First-principles data

amorphous phase of HfAl2O5, reaction Hf-O + HF → Hf-F + H-O of one molecule with one Hf-O bond, post-reaction configuration for one typical 2.29 Å bond, original first shell of the attacked Hf: 7 O, of the leaving O: 3 Hf at 94° and 103° to the bond
functional: r2SCAN+rVV10
remark: a learned potential made the glass; other bonds change too; the molecule falls apart with no barrier
distance from the attacked Hf to the leaving O: 3.31 Å
distance from the attacked Hf to the molecule's F: 2.33 Å
distance from the molecule's F to the transferred H: 3.33 Å
distance from the leaving O to the transferred H: 0.98 Å

amorphous phase of HfO2, reaction Hf-O + HF → Hf-F + H-O of one molecule with one Hf-O bond, at one 2.17 Å bond picked as typical, with the attacked Hf bonded to 7 O, and the leaving O to 4 Hf at angles of 101°, 106° and 130° to the bond, in the product
functional: r2SCAN+rVV10
remark: a learned potential made the glass; other bonds change too; the molecule splits at another bond first; the attacked bond doesn't fully break
distance from the attacked Hf to the leaving O: 2.13 Å
distance from the attacked Hf to the molecule's F: 2.07 Å
distance from the molecule's F to the transferred H: 2.38 Å
distance from the leaving O to the transferred H: 0.98 Å

amorphous phase of Hf2Si2O5N2, reaction Hf-O + HF → Hf-F + H-O of one molecule with one Hf-O bond, at one 1.89 Å bond picked as typical, with the attacked Hf bonded to 3 O and 2 N, and the leaving O to 1 Si and 1 Hf at an angle of 157° to the bond, in the product
functional: r2SCAN+rVV10
remark: a learned potential made the glass; the attacked bond doesn't fully break
distance from the attacked Hf to the leaving O: 2.08 Å
distance from the attacked Hf to the molecule's F: 1.97 Å
distance from the molecule's F to the transferred H: 3.36 Å
distance from the leaving O to the transferred H: 0.99 Å

amorphous phase of HfSiO4, reaction Hf-O + NH3 → Hf-NH2 + H-O of one molecule with one Hf-O bond, at one 2.11 Å bond picked as typical, with the attacked Hf bonded to 6 O, and the leaving O to 1 Si and 2 Hf at angles of 92° and 135° to the bond, with the molecule beside it, before it reacts
functional: r2SCAN+rVV10
remark: a learned potential made the glass
distance from the attacked Hf to the leaving O: 2.12 Å
distance from the attacked Hf to the molecule's N: 2.30 Å
distance from the molecule's N to the transferred H: 1.02 Å
distance from the leaving O to the transferred H: 2.30 Å